Calculated properties

Calculations on a neutral vacancy on the chlorine sublattice in rhombohedral ScCl3 in R-3 (under +1.5% of biaxial strain in the (0001) plane, 32-atom cell) with PBE+D3(BJ) yield a net μ_spin per cell of 1 μ_B and a maximum atom-resolved spin moment of 0.138 μ_B.
With GGA-PBEsol, we obtain for a (11-20)-oriented surface of trigonal In3PAsSb in P3m1 (6.5 Å film) an average nearest-neighbor distance of 2.613 Å, an extent of the slab's atomic coordinates along the surface normal of 5.236 Å and a shortest interatomic distance of 2.514 Å.
With GGA-PBEsol, we obtain for the (001) surface of Ni2GeSi in P21 (13.8 Å film) an average nearest-neighbor distance of 2.307 Å, an extent of the slab's atomic coordinates along the surface normal of 13.11 Å and a shortest interatomic distance of 2.184 Å.
With GGA-PBEsol, we obtain for a (100)-oriented surface of orthorhombic FeNbO4 in Cmmm (9.8 Å film) (remark: not the ground state) a magnetization M of 0.66 μB per atom.
Calculations on a (010)-oriented surface of monoclinic SnGe2Te3 in Cm (6.4 Å film) with GGA-PBE yield an ionization energy of 4.57 eV.
Calculations on GaAl3N4 in P3m1 with r²SCAN yield a lattice constant a of 3.125 Å and a lattice constant c of 10.07 Å.
Calculations on a (11-20)-oriented surface of rhombohedral MnNiTe2 in R-3m (7.6 Å film) with GGA-PBEsol yield a work function φ of 4.59 eV.
Calculations on vanadium-site tantalum in tetragonal rutile VO2 (1 in 8) with GGA-PBEsol yield a lattice constant a of 4.568 Å, a lattice constant c of 2.858 Å, a ⟨d⟩ from the doped site to its 6 NNs of 1.979 Å and a change in average atomic volume of 3.107 %.